Calculated properties

[r2SCAN] Mg₃In [P6₃/mmc], In_Mg (q = 0), periodic cell with 24 atoms: avg. 1NN radial relaxation around the defect (+ outward, − inward) = 0.013 angstrom, maximum change in position of a host atom = 0.087 angstrom